Calculated properties

crystal  space group  functional  calculated bandgap [eV]
MnCo$_3$Sb$_{12}$  R$\bar{3}$, No. 148  DFT-HSE06  0.00
Ba$_3$Pd$_2$O$_7$  I4/mmm, No. 139  DFT-HSE06  0.00